molybdenum disulfide (MoS$_{2}$), freestanding sheet, biaxially strained in plane by -1.2%; non-SCC DFTB+LJ (tight binding); calculated bandgap: 1.6 eV
silica (SiO$_{2}$) in P6$_{2}$22, (10$\bar{1}$0) in-plane biaxial strain of +3%, no out-of-plane cell relaxation; HSE06@PBE; calculated bandgap: 7.1 eV; vs experiment: unstrained SiO2 (amorphous, fused silica): band gap 9.0 eV (298 K)
LiNa$_{2}$CuTe$_{2}$ in P$\bar{6}$m2; HSEsol; calculated bandgap: 1.8 eV
Ag$_{5}$NiSn$_{2}$ in Pmm2, +2% uniaxial deformation along [100]; PBE; calculated bandgap: 0.0 eV
ordered MoSe$_{0.5}$Te$_{1.5}$ in P3m1, -1% uniaxial deformation along [0001]; HSE06@PBE; calculated bandgap: 1.0 eV
Ba$_{3}$AsPO$_{8}$ in R3m, +3% uniaxial deformation along [0001]; HSE06@PBE; calculated bandgap: 6.3 eV
InSc2N3 in P-3m1, on the lattice of YSc2N3; PBE; calculated bandgap: 1.0 eV
ordered In$_{0.5}$Ga$_{0.375}$Sc$_{0.125}$N in Pm, lattice fixed to that of In$_{4}$Ga$_{3}$AlN$_{8}$; LDA; calculated bandgap: 0.6 eV
ordered Ga$_{0.5}$Al$_{0.5}$N in P3m1; r²SCAN; calculated bandgap: 3.1 eV
Pb2ZrSnO6 in P4mm; mBJ; calculated bandgap: 3.5 eV
hexagonal boron nitride, (0001) in-plane biaxial strain of +1.5%, no out-of-plane cell relaxation; PBE; calculated bandgap: 3.4 eV; vs experiment: unstrained BN (hexagonal, P63/mmc): band gap 6.4 eV (approximate)
titanium orthosilicate (TiSiO$_{4}$) in Pnc2, -2% (001) biaxial strain; RPBE; calculated bandgap: 2.4 eV
ordered Ga$_{0.5}$Al$_{0.5}$Se$_{0.5}$S$_{0.5}$ in P3m1, -1.2% (0001) biaxial strain; GW (G0W0@PBE); calculated bandgap: 2.1 eV
ordered Sn$_{0.5}$Ge$_{0.5}$Se$_{0.5}$Te$_{0.5}$ in R3m, +3.38% shear, axes [0001] and [1$\bar{1}$00]; PBEsol; calculated bandgap: 0.2 eV
2H delafossite copper indium oxide, +3% strain along [0001], no Poisson relaxation; mBJ; calculated bandgap: 0.4 eV
NaAlSTe in Pmm2; HSE06; calculated bandgap: 1.0 eV